First-principles data

TiPtS2Se2 in P-3m1 (-1.5% biaxial strain in the (11-20) plane) was studied in r2SCAN+rVV10, where its unit-cell parameter a equals 3.538 Å, its unit-cell parameter c equals 11.15 Å, its density equals 6.324 g cm⁻³, its average nearest-neighbour interatomic distance equals 2.459 Å, its distance from platinum to the closest atom in its first coordination shell equals 2.476 Å and its distance from platinum to the furthest atom in its first coordination sphere equals 2.483 Å.